Simulation summary

Calculations on the (11-20) face of Zn2AsBr (R3m) (8.1 Å thick film) with DFT-LDA yield an ionization potential of 5.47 eV.
Calculations on a thallium substitutional on tin (Tl_{Sn}) in SnGe5Si2 (P3m1) (substitution level 1/4) with vdW-DF-cx yield a density of states within about 0.4 eV of the Fermi level of 0.096 states/eV per atom.
Calculations on In substituting for Mo in MoOSe (P213) (12.5% In) with r2SCAN meta-GGA yield a density of states within about 0.4 eV of the Fermi level of 0.718 states/eV per atom.
Calculations on a two-dimensional structure of Al6TeS2Se3 with HSE06+D3(BJ) (remark: doubtful) yield an ionization potential of 6.35 eV.
Calculations on the (1 1 0) face of LiTiO2 (P4/mmm) (6.3 Å thick film) with DFT (PBE) yield a work function of 2.33 eV.
With MS2, we obtain for a neutral As vacancy (site 1 of 2) in Ga4PAs3 (Amm2) (under -1.5% of biaxial strain in the (001) plane, 48-atom cell, from the pure elements) (remark: doubtful: it includes the strain energy of another functional's geometry) a formation energy of 3.02 eV.
With AM05, we obtain for W substituting for Nb (site 1 of 2) in NbSiC2 (P3m1) (1 in 8) a density of states within about 0.4 eV of the Fermi level of 0.346 states/eV per atom.
Calculations on a sheet of SnPtS2Se2 (P2/m) (2 layers) with DFT-LDA yield a hole mass (harmonic mean over directions) of 0.621 m_e.
With PET-OMAD-S (machine-learned potential), we obtain for the (1 1 1) face of NaTl-type LiZn (3.5 Å thick film) a surface energy of 0.61 J/m2.
Calculations on the (11-20) face of Zn4S3Te (P3m1) (7.8 Å thick film) with RPBE yield an electron affinity of 3.25 eV.
With MACE-MPA-0 (machine-learned potential), we obtain for CaCH2O3Cl (C2/m) a formation energy of -1.84 eV/atom.
With MEAM (force field), we obtain for the (1 1 0) face of rocksalt titanium mononitride (7.4 Å thick film) a surface energy of 2.49 J/m2.